DFT results

ordered YOBr0.5I0.5 (#99)
functional: vdW-DF2
theoretical max. energy gap near E_F: 3.477 eV
theoretical occupied-unoccupied gap: 3.477 eV

Ga3Zr5 (#140)
functional: PBEsol
bulk modulus B: 118 GPa

YSi3 (#139), ruthenium replacing yttrium (17-fold site), site fraction 1/8
functional: PBEsol
DOS near E_F (about ±0.4 eV): 0.377 states/eV per atom

RhNb (#123), tantalum replacing niobium, site fraction 1/16
functional: PBEsol
substitution energy E_sub: -0.15 eV

Cu4Pd5 (101) surface (#139), 10.1 Å thick
functional: r2SCAN+SOC
work function: 4.85 eV

VNa3F6 (#14), hafnium replacing vanadium, site fraction 1/4
functional: SOGGA
net magnetic moment of the simulation cell (spin only): 7 Bohr magnetons
largest atomic spin magnetic moment: 2.155 Bohr magnetons

Co6Pd (P-3m1), Pt substituting for Co (site 2 of 6), 2.08% Pt
functional: PBEsol
DOS near E_F (about ±0.4 eV): 0.972 states/eV per atom
spin polarization ratio near the Fermi energy: -51.67 %
net magnetic moment of the simulation cell (spin only): 79.47 Bohr magnetons
largest atomic spin magnetic moment: 1.846 Bohr magnetons

CaBa5 (110) surface (#38), 9.1 Å thick
functional: HSE06
DOS near E_F (about ±0.2 eV): 1.244 states/eV per atom

Ti5S4 (#87)
functional: PET-OMat-S (machine-learned potential)
bulk modulus B: 98 GPa

AlRh4Mg2Si (#123)
functional: MACE-MPA-0 (machine-learned potential)
excess enthalpy over a mechanical mixture of Fm-3m MgRh2Si and Fm-3m MgRh2Al: -14.11 meV/atom

In2Ag2Au7 (110) surface (#12), 6.2 Å thick
functional: HSE06
remark: doubtful: it includes the strain energy of another functional's geometry
specific surface energy: 0.82 J/m²

InCuBa3 (010) surface (#12), 8.6 Å thick
functional: HSEsol
theoretical band-gap energy: 0.00 eV

Mo4W2TaTi2 (100) surface (#12), 6.4 Å thick
functional: HSE06
theoretical band-gap energy: 0.00 eV

Po2Bi2S (#166), sheet, 1L
functional: HSE06+D3
theoretical band-gap energy: 1.07 eV

BiAg6Mg (#187), neutral antisite bismuth on the silver sublattice (site 2 of 2), relative to the pure elements, supercell of 24 atoms
functional: r2SCAN
remark: doubtful
ΔE_f: 0.55 eV

Bi4Sn3CdCu4 (#215)
functional: PBEsol
ρ: 9.249 g/cm^3
avg. NN distance r_NN: 2.822 angstrom
a: 6.541 angstrom
average distance between Sn and its 4 nearest neighbours: 2.822 angstrom
average distance between Cd and its 4 nearest neighbours: 2.863 angstrom

V2Ga, (110) film, about 11 Å thick, with Al for the outermost Ga
functional: PBEsol
net spin moment: 0.27 Bohr magnetons per atom

Ga2Al6As5Sb3 (Cm)
functional: HSE12
theoretical max. energy gap near E_F: 1.057 eV
theoretical occupied-unoccupied gap: 1.057 eV

Al6NiCu3Pt6 (#107)
functional: vdW-DF-C09
DOS near E_F (about ±0.4 eV): 0.380 states/eV per atom

GaCr3C2 (#194), neutral chromium vacancy (6-fold site), supercell of 48 atoms
functional: r2SCAN+rVV10
DOS near E_F (about ±0.4 eV): 0.463 states/eV per atom
spin polarization ratio near the Fermi energy: 50.94 %
net magnetic moment of the simulation cell (spin only): 37.95 Bohr magnetons
largest atomic spin magnetic moment: 1.907 Bohr magnetons

TlRuTeO6 (11-20) surface (#149), 5.3 Å thick
functional: HSE06
remark: doubtful
theoretical band-gap energy: 0.93 eV

MnKRbF6 (110) surface (#216), 11.8 Å thick
functional: r2SCAN+rVV10
net spin moment: 0.33 Bohr magnetons per atom

CoPS (#29)
functional: DD-PBE0
theoretical max. energy gap near E_F: 1.508 eV
theoretical occupied-unoccupied gap: 1.508 eV
experimental value: CoPS (pyrite-type derivative, tetragonal): band gap = 0.4 eV (298 K)

LiNi2IO6 (R3), neutral Ni-on-I antisite, 40-atom cell, from the pure elements
functional: HSE06
remark: doubtful: it includes the strain energy of another functional's geometry
ΔE_f: 2.19 eV